Computed values

Within PET-OMAD-S (machine-learned potential), a 2D form of ZnSnSSe [R3m, No. 160] (1L nanosheet) (remark: doubtful: it includes the strain energy of another functional's geometry) is found to have an E_f of -0.4 eV atom⁻¹.
SnZr2Sr2BaO9 [Cmmm, No. 65] was studied in PBE, where its calculated energy band gap equals 3.7 eV.
The (100) surface of WRuO4 [Cmmm] (6.8 Å film) was studied in PBE, where its near-Fermi-level density of states (DOS, window half-width ≈ 0.2 eV) equals 0.687 states/eV per atom.
Within LDA, a (010) slab of PtCoFe2 [Immm, No. 71] (d_slab = 8.5 Å) is found to have an E_vac − EF of 5.4 eV.
The (11-20) surface of SnSi3C4 [R3m] (6.4 Å film) was studied in PBE, where its E_vac − E_VBM equals 5.2 eV.
Within HSE06@PBE, a (100) slab of ordered Hf0.5Zr0.5S2 [I-4m2, No. 119] (d_slab = 7.6 Å) is found to have a calculated direct band gap of 2.314 eV.
A (11-20) slab of alpha-NaFeO2-type HfSrN2 [R-3m, No. 166] (d_slab = 6.6 Å) was studied in LDA, where its average distance from each atom to its closest neighbor equals 2.157 Å, its film thickness measured between the outermost atomic centers equals 5.470 Å and its shortest interatomic distance equals 2.012 Å.
A (11-20) slab of EuGe2-type barium disilicide (d_slab = 10.2 Å) was studied in PBE, where its E_surf equals 0.5 J m⁻².
Within r2SCAN, the Cl_Se defect in cubic cobalt diselenide (12.5% Cl substitution) is found to have a near-Fermi-level density of states (DOS, window half-width ≈ 0.4 eV) of 0.387 states/eV per atom, a degree of spin polarisation around EF of 57.93 %, a total magnetic moment per cell of 3.153 μB and a maximum local spin moment of 0.993 μB.
Within PBEsol, GaIn3Sb2P2 [Cmm2, No. 35] (remark: doubtful) is found to have a θD from the mean sound velocity of 246.7 K.
Within HSE06, the Mo_W^{0} defect in MoWP2Cl2 [P3m1, No. 156] (24-atom simulation cell, +2.25% equibiaxial strain parallel to (0001)) is found to have a calculated largest eigenvalue gap in the neighborhood of the Fermi level of 0.941 eV and a calculated energy separation between the highest filled and lowest empty states of 0.941 eV.
Within PBE+D3(BJ), ordered WSe1.5S0.5 [Cm, No. 8] (remark: doubtful) is found to have a CBM effective mass of 0.46 mₑ.
Within PET-OMAD-S+D3(BJ) (machine-learned potential), a 2D form of ordered Hf0.5Zr0.5Se2 [C2/m, No. 12] (3-layer) is found to have a cleaving energy of 0.8 J m⁻².
A 2D form of ordered In0.25Ga0.75Se [Cm, No. 8] (2-layer) was studied in LDA, where its calculated direct band gap equals 1.225 eV.
Ge (germanium) [I41/amd, No. 141] (with +1% equibiaxial strain applied parallel to (001)) was studied in GFN1-xTB (tight binding), where its near-Fermi-level density of states (DOS, window half-width ≈ 0.4 eV) equals 0.059 states/eV per atom.
WSiC2 [P63mc] was studied in MACE-MPA-0 (machine-learned potential), where its wavenumber of the lowest-lying optical phonon at the Brillouin zone centre (negative if imaginary) equals 56.23 cm-1.
Within PET-OMat-S (machine-learned potential), Al3As2Sb [I-4m2, No. 119] is found to have a shear modulus (VRH average) of 34.33 GPa and a Young's modulus E in the Hill approximation of 86.52 GPa.
A sheet of AlCl3 was studied in HSE06+D3(BJ), where its calculated largest eigenvalue gap in the neighborhood of the Fermi level equals 7.004 eV and its calculated energy separation between the highest filled and lowest empty states equals 7.004 eV.
Within WC, a (100) slab of ε-dititanium nitride [P42/mnm, No. 136] (d_slab = 9.9 Å) is found to have a near-Fermi-level density of states (DOS, window half-width ≈ 0.2 eV) of 1.073 states/eV per atom.
The Se_i^{0} defect in ZrHfS3Se [P3m1, No. 156] (supercell of 24 atoms) was studied in PBE+D3(BJ), where its maximum atomic displacement in the host lattice equals 1.303 Å.
The Pt_i^{0} defect in PtCoSi4 [R-3m, No. 166] (24-atom host supercell, chemical potentials taken from the elemental phases) was studied in revPBE (remark: doubtful: it includes the strain energy of another functional's geometry), where its energy of formation equals 2.9 eV.
Within SevenNet-l3i5 (machine-learned potential), VTiGe4 [F222, No. 22] is found to have a wavenumber of the lowest-lying optical phonon at the Brillouin zone centre (negative if imaginary) of 72.17 cm-1.
Ag substituting for In in In [Fm-3m] (1 in 27) was studied in SevenNet-0 (machine-learned potential), where its substitutional energy equals 0.2 eV.
Within HSE06, a 2D form of PtHfS4 [P2/m, No. 10] (1L nanosheet) (remark: doubtful: the cell's symmetry or starting geometry may have kept it from a lower structure) is found to have an E_vac − E_VBM of 6.5 eV.